- lithium niobate-type magnesium titanate: DFT (PBEsol) net moment 0.00 μB/atom
- Hf3SiB4 (P-6m2): DFT (r2SCAN) net moment 0.00 μB/atom
- Se₃ZnZr (P-3m1): DFT (r2SCAN) net moment 0.00 μB/atom
- Al₆Pd₂Pt (P-3m1): DFT (r2SCAN) net moment 0.00 μB/atom
- NbTeI (C2/m): r²SCAN+D4 net moment 0.00 μB/atom
- Ag₁₆Al₇Ga₈LaSe₃₂ (P-4): HSEsol net moment 0.00 μB/atom
- Ba₄NaO₄ (I4/m): DFT (r2SCAN) (remark: the magnetic order is undecided) net moment 0.11 μB/atom
- AlHf₃LiNiPt₂Sn₂ (Imm2): DFT (PBEsol) net moment 0.00 μB/atom
- Al₂GeMn₂ (P4/nmm): DFT (r2SCAN) net moment 0.00 μB/atom
- Ag₇PSe₆ argyrodite: DFT (r2SCAN) net moment 0.00 μB/atom
- N₁₆NaSi₈TiW₃ (P-6m2): DFT (r2SCAN) net moment 0.00 μB/atom
- CdLiRhSn (F-43m): r²SCAN+rVV10 net moment 0.00 μB/atom